DFT results

| crystal | space group | system | functional | remark | result |
|---|---|---|---|---|---|
| triclinic ZnCu2SiTe2Se2 | P1, No. 1 | - | PET-OMAD-S (machine-learned potential) | - | G_VRH 26.38 GPa; E_VRH 69.37 GPa; maximum zone-centre phonon frequency ω_max of the modelled cell 386.2 1/cm; mixing energy relative to Cu2ZnSiTe4 and Cu2ZnSiSe4 in the P1 structure 9.959 meV atom⁻¹; Voigt-Reuss-Hill Poisson ratio ν_VRH 0.315; longitudinal wave velocity of the polycrystalline aggregate 4.160 km/s |
| SrMgGaGe2 | I-4m2 | neutral Ge vacancy, 25-atom cell | r2SCAN | - | average outward breathing displacement of the defect's nearest neighbours -0.106 Å; maximum host-atom displacement 0.304 Å |
| AcOCl | P4/nmm | - | HSE06 | - | computed widest band gap in the vicinity of the Fermi level 5.799 eV; computed energy of the lowest unoccupied state relative to the highest occupied state 5.799 eV |
| cubic ordered ScZr0.25Ti0.75Co2 | Pm-3m, No. 221 | - | SevenNet-0 (machine-learned potential) | - | polycrystalline transverse sound velocity 1.968 km/s; Debye temperature from elastic constants 271.5 K |
| orthorhombic Ni3Sr2 | Cmce, No. 64 | (110) surface, t_film = 4.5 Å | HSE12 | - | E_vac − EF 1.91 eV |
| Hf4SnS10 | C2/m | - | rev-vdW-DF2 | - | heat of formation -1.46 eV/atom |
| YHSe2 | - | neutral yttrium vacancy in a sheet, 32-atom supercell | r2SCAN | doubtful | E_vac − E_VBM 5.34 eV |
| tetragonal Cd2OSe | I-42d, No. 122 | (110) surface, t_film = 7.9 Å | LDA | doubtful: it includes the strain energy of another functional's geometry | surface energy γ 0.61 J m⁻² |